DFT results

cubic perovskite CsHgF<sub>3</sub>
functional: r²SCAN+rVV10
crystallographic density D<sub>x</sub>: 6.86 g cm⁻³
energy relative to competing phases: -14 meV per atom
cohesive energy of the solid: 3.06 eV/atom

Sr<sub>2</sub>NiCu (P6<sub>3</sub>/mmc, #194)
functional: r²SCAN+rVV10
crystallographic density D<sub>x</sub>: 4.20 g cm⁻³
energy relative to competing phases: 24 meV per atom
cohesive energy of the solid: 3.24 eV/atom
DOS(E<sub>F</sub>): 0.80 per eV per atom

Pd<sub>6</sub>SnSb (P4/mmm, #123)
functional: r2SCAN meta-GGA
crystallographic density D<sub>x</sub>: 11.30 g cm⁻³
energy relative to competing phases: 32 meV per atom
cohesive energy of the solid: 4.22 eV/atom
DOS(E<sub>F</sub>): 0.47 per eV per atom

W<sub>2</sub>O<sub>5</sub> (P2/m, #10)
functional: r²SCAN+U+rVV10
crystallographic density D<sub>x</sub>: 7.94 g cm⁻³
energy relative to competing phases: 57 meV per atom
DOS(E<sub>F</sub>): 0.13 per eV per atom

Cs<sub>3</sub>AuSi<sub>4</sub> (Pmmn, #59)
functional: r2SCAN meta-GGA
crystallographic density D<sub>x</sub>: 4.14 g cm⁻³
energy relative to competing phases: -33 meV per atom
cohesive energy of the solid: 3.25 eV/atom

Ag<sub>2</sub>CdGeS<sub>4</sub> (Pmn2<sub>1</sub>, #31)
functional: r2SCAN meta-GGA
crystallographic density D<sub>x</sub>: 4.77 g cm⁻³
energy relative to competing phases: -10 meV per atom
cohesive energy of the solid: 3.24 eV/atom
experiment: density 4.8334 g/cm³ (orthorhombic, Pmn2_1, X-ray density)

Sc3MgIn4 (P4/mmm)
functional: r2SCAN meta-GGA
crystallographic density D<sub>x</sub>: 5.80 g cm⁻³
energy relative to competing phases: 24 meV per atom
cohesive energy of the solid: 3.40 eV/atom
DOS(E<sub>F</sub>): 0.36 per eV per atom

ordered Sr<sub>0.5</sub>Ca<sub>0.5</sub>Al<sub>2</sub> (F-43m, #216)
functional: r2SCAN meta-GGA
crystallographic density D<sub>x</sub>: 2.92 g cm⁻³
energy relative to competing phases: 18 meV per atom
cohesive energy of the solid: 3.35 eV/atom
DOS(E<sub>F</sub>): 0.44 per eV per atom

Y<sub>4</sub>AsTe<sub>3</sub> (Cmmm, #65)
functional: DFT (PBEsol)
crystallographic density D<sub>x</sub>: 6.22 g cm⁻³
energy relative to competing phases: 21 meV per atom
DOS(E<sub>F</sub>): 0.42 per eV per atom

SrGa<sub>8</sub>Ge<sub>3</sub>Br<sub>32</sub> (C2/m, #12)
functional: rev-vdW-DF2
crystallographic density D<sub>x</sub>: 3.84 g cm⁻³
energy relative to competing phases: 17 meV per atom

Ca<sub>7</sub>Pd<sub>8</sub>InTe<sub>8</sub>O<sub>48</sub> (P1, #1)
functional: r²SCANh
crystallographic density D<sub>x</sub>: 5.53 g cm⁻³
energy relative to competing phases: 14 meV per atom

GeO<sub>2</sub> (C2/m, #12)
functional: r²SCAN+U
crystallographic density D<sub>x</sub>: 5.93 g cm⁻³
energy relative to competing phases: 46 meV per atom
experiment: GeO2 (tetragonal, P42/mnm): density 6.239 g/cm³ (298 K)

Pt5B2 (C2/c)
functional: r2SCAN meta-GGA
crystallographic density D<sub>x</sub>: 17.63 g cm⁻³
cohesive energy of the solid: 6.05 eV/atom
DOS(E<sub>F</sub>): 0.37 per eV per atom

Li<sub>4</sub>Cu<sub>3</sub>Mn<sub>3</sub>Sn<sub>2</sub>O<sub>16</sub> (C2/m, #12)
functional: r2SCAN meta-GGA
crystallographic density D<sub>x</sub>: 4.98 g cm⁻³
energy relative to competing phases: 57 meV per atom
cohesive energy of the solid: 4.54 eV/atom
DOS(E<sub>F</sub>): 0.11 per eV per atom

Ti<sub>3</sub>VO<sub>8</sub> (C222, #21)
functional: r²SCAN+U
crystallographic density D<sub>x</sub>: 3.90 g cm⁻³
energy relative to competing phases: 109 meV per atom

Au8NbO4(AsO4)7 (C2)
functional: r2SCAN meta-GGA
crystallographic density D<sub>x</sub>: 5.96 g cm⁻³
energy relative to competing phases: 26 meV per atom
cohesive energy of the solid: 3.87 eV/atom